CsKLiSb (P21/m)
functional: LDA
remark: doubtful: it includes the strain energy of another functional's geometry
ΔE_f: -0.5 eV per atom